DFT results

At the HSE12 level, Al substituting for Ga in Ca4GaP in P4/mmm (12.5% Al doping) shows a density of states within about 0.4 eV of the Fermi level of 0.242 states/eV per atom.
At the LAK level, Zn substituting for Pd (site 2 of 5) in NbPd12Al3 in P4/mmm (8.33% Zn doping) shows a density of states within about 0.4 eV of the Fermi level of 0.232 states/eV per atom.
According to GGA-PBEsol, Sr2Ir4GeSb3 in P-4m2 (remark: doubtful: the average over energy may be far from the value at the Fermi level itself, and can even change the other way) has a density of states within about 0.4 eV of the Fermi level of 0.525 states/eV per atom.
At the HSEsol level, Ge substituting for Sb (site 2 of 3) in Ba2PdCu3Sb4 in C222 (1 in 12) shows a density of states within about 0.4 eV of the Fermi level of 0.318 states/eV per atom.
At the HSE06 hybrid DFT level, NiCu2Al2 in R3m shows a density of states within about 0.4 eV of the Fermi level of 0.326 states/eV per atom.
According to HSE06 hybrid DFT, a neutral missing Bi atom in Ti6InBi in Amm2 (supercell of 32 atoms) (remark: doubtful: the average over energy may be far from the value at the Fermi level itself, and can even change the other way) has a density of states within about 0.4 eV of the Fermi level of 0.805 states/eV per atom.
According to vdW-DF-cx, La5Si3O in P6_3/mcm has a density of states within about 0.4 eV of the Fermi level of 0.669 states/eV per atom.
At the r2SCAN meta-GGA level, a neutral Ti antisite on the Ru site (site 2 of 2) in Ti8Ru3Pd in P4/mmm (supercell of 48 atoms) shows a density of states within about 0.4 eV of the Fermi level of 0.894 states/eV per atom.
At the GAM level, a neutral missing O atom in ytterbium oxysulfide (Yb2O2S) in P-3m1 (supercell of 30 atoms) shows a density of states within about 0.4 eV of the Fermi level of 0.149 states/eV per atom.
At the DFT-LDA level, a neutral Al-on-Fe antisite in Fe2Al3 in I4/mmm (25-atom cell) shows a density of states within about 0.4 eV of the Fermi level of 0.618 states/eV per atom, a net spin moment of the cell of 0.000 μB and a largest spin moment on one atom of 0.000 μB.
According to DFT-LDA, Ga12Al6O2N13As3 in P3 (large pair separation) has a density of states within about 0.4 eV of the Fermi level of 0.101 states/eV per atom.
According to r²SCAN+rVV10, MoFe4Pt in F-43m (remark: doubtful) has a density of states within about 0.4 eV of the Fermi level of 0.666 states/eV per atom, a spin polarisation near the Fermi level of -24.97 % and a largest spin moment on one atom of 2.578 μB.
According to mBEEF, Nb on a lattice site in body-centered cubic gold (on 1 of 32 sublattice sites) has a density of states within about 0.4 eV of the Fermi level of 0.335 states/eV per atom.
According to r2SCAN meta-GGA, Zn substituting for In in InSn in Pmmn (25% Zn) has a density of states within about 0.4 eV of the Fermi level of 0.458 states/eV per atom.
According to HSE12s, gamma-CuTi-type TiAg has a density of states within about 0.4 eV of the Fermi level of 0.337 states/eV per atom.
According to r²SCAN+rVV10, Re substituting for Mn in Mn2Al in I4/mmm (on 1 of 18 sublattice sites) has a density of states within about 0.4 eV of the Fermi level of 0.760 states/eV per atom.